MgNi4Zn in F-43m, Ga substituting for Zn, 1 in 4 by DFT (LDA) → density of states within about 0.4 eV of the Fermi energy 0.961 states/eV per atom
rhombohedral Zr4ScSe8 in R-3m by DFT-r2SCAN → density of states within about 0.4 eV of the Fermi energy 0.418 states/eV per atom
Ta2W2Se5Te3 in P1 by rev-vdW-DF2 → density of states within about 0.4 eV of the Fermi energy 0.544 states/eV per atom
Pd3Au12In in P4/mmm by DFT (LDA) → density of states within about 0.4 eV of the Fermi energy 0.311 states/eV per atom
monoclinic Ga6Cu6Y in C2/m, neutral v_Cu center (site 2 of 2), 26-atom cell by SOGGA11 → density of states within about 0.4 eV of the Fermi energy 0.285 states/eV per atom
tetragonal Ni4CoY2Ge3 in P-4m2, As_Ge center (5-fold site), 1 in 9 by DFT-PBEsol (remark: doubtful: it relaxed to a cell whose proportions differ from the given one's by over 8%) → density of states within about 0.4 eV of the Fermi energy 0.811 states/eV per atom, spin polarization ratio near the Fermi energy -21.16 %, total spin moment per cell 6.28 μ_B, maximum spin magnetic moment on a single atom 1.595 μ_B
rhombohedral BaO2F in R3m by DFT-HSE06 → density of states within about 0.4 eV of the Fermi energy 0.724 states/eV per atom
rhombohedral NiIr3B3 in R-3, neutral v_Ni center, 28-atom cell by DFT-r2SCAN → density of states within about 0.4 eV of the Fermi energy 0.367 states/eV per atom